Simulation summary

Calculations on a Si antisite on the C site adjacent to vanadium at the Si position in 4H-silicon carbide (space group P6<sub>3</sub>mc) (4H polytype, charge 0, spin 1/2, on the quasi-cubic site of C and the quasi-cubic site of Si, about C1 symmetry, nucleus: V with 4 C at 1.90 to 2.40 Å and 2 Si at 2.28 to 2.61 Å, part of the defect and with the most spin) with DFT-HSE06 (remark: transition-metal guests' couplings missed their lab check; the orbital term is left out, and may be large) yield a ⁵¹V HFC tensor eigenvalue with the smallest absolute value of 25.1 MHz, an intermediate-magnitude principal value of the ⁵¹V hyperfine tensor of 31.0 MHz, a strongest principal component of the vanadium-51 hyperfine coupling of -225 MHz and an isotropic hyperfine coupling of vanadium-51 due to core polarisation of -232 MHz.